According to r²SCAN+rVV10, Sr5Ta4O15 [P-3m1] has an average volume per atom of 13.2 Å³ per atom.